When three-step thermal ALD of PtSi (PtCl2(CO)2/Si2Cl6/H2) on the Si termination of PtSi(011) (axis convention b < a < c) (doses: 10 Pa for 2 s then 100 Pa for 10 s then 100 Pa for 10 s, with 5 s purges) is calculated with a mean-field microkinetic model on rev-vdW-DF2 (worse than guessing on published processes) (remark: this model missed its lab check; growth from the precursor alone may be false; the model has no sink for the precursor's carbon, so any that stays limits growth; some by-products' volatility is assumed; saturation is unsure, as dense layers rebuild the surface; no growth of PtSi; that may be false, as this functional puts deposition too far uphill; not yet steady), the net growth per cycle (GPC) of Pt at 200 °C is 0.015 atoms/nm² and the net growth per cycle (GPC) of Si at 200 °C is 0.0076 atoms/nm².